{"compound": "c-[CCCH2CH2CCHCH2CH]* + O* → c-[CCCH2CH2CCCH2CH]* + OH* on Ru(0001)", "method": "harmonic transition-state theory on r2SCAN+rVV10//rev-vdW-DF2", "remark": "the same calculation in rev-vdW-DF2 missed its lab check on barriers", "200 °C forward rate constant per site at unit coverages, log10(k/s⁻¹)": -0.5, "300 °C forward rate constant per site at unit coverages, log10(k/s⁻¹)": 1.9, "400 °C forward rate constant per site at unit coverages, log10(k/s⁻¹)": 3.7, "log10 of the reverse reaction rate per site in s⁻¹ at unit coverages and 300 °C": 4.3}
{"compound": "formation of cyclo[C(CHCH2)CHCHCHCHCH]* and H* from cyclo[C(CHCH3)CHCHCHCHCH]* on the Mo(111) facet", "method": "harmonic transition-state theory on rev-vdW-DF2", "remark": "this method missed its lab check on barriers", "log10(k_f/s⁻¹) at 200 °C": 10.6, "log10(k_f/s⁻¹) at 300 °C": 11.1, "log10(k_f/s⁻¹) at 400 °C": 11.4, "log10 of the reverse reaction rate per site in s⁻¹ at unit coverages and 300 °C": 6.1}